Within r2SCAN, the (010) surface of Sn2Si3CGe4 in Imm2 (7.9 Å film) (remark: doubtful: it includes the strain energy of another functional's geometry) is found to have a surface energy of 1.07 J/m². Within LDA, the (1 0 0) surface of lithium orthoantimonate (Li<sub>3</sub>SbO<sub>4</sub>) in I4/mmm (film 8.3 angstroms in thickness) (remark: doubtful: it includes the strain energy of another functional's geometry) is found to have a surface energy of 0.85 J/m².